Calculations on the etch step (*O)3Si(CF3) + HF(g) + H2O(g) → (*O)2SiF(CF3) + *OH + H2O(g) (HF breaking the Si-O back bond, with H2O as the proton's relay) on α-cristobalite SiO2(101) with 4.9 single silanols per nm² (1.63 nm² cell) with r2SCAN+rVV10 (remark: the saddle may be that of another motion) yield a zero-point correction to the activation barrier (from the adsorbed state) of 0.02 eV and a zero-point correction to the transition-state energy (relative to the separated reactants) of 0.19 eV.
With r2SCAN+rVV10, we obtain for the etch step (*Ge)2(*SiF)SiF → the surface without it + SiF2(g) (SiF2 leaving, with its neighbour's F; Ge in place of two of the site's Si neighbours) on F-terminated Si(100)-(2×1), one F per dimer atom (simulation cell with a 1.18 nm² cross-section parallel to the surface) (remark: the saddle covers only part of the step) a zero-point correction to the activation barrier of -0.08 eV.
Calculations on the reaction SnH4(g) + H* → SnH3* + H2(g) (exchange with a surface group; the two bonds swap partners) at a surface Ge atom next to Ge on H-terminated Si(001)-(2×1) (cell cross-section 2.36 nm² parallel to the surface) with r2SCAN+rVV10 yield a zero-point correction to the activation barrier (from the adsorbed state) of -0.01 eV, a zero-point correction to the transition-state energy (relative to the separated reactants) of 0.02 eV, a zero-point correction to the adsorption energy before reaction of 0.03 eV and a zero-point correction to the reaction energy (from the separated reactants to the separated products) of -0.08 eV.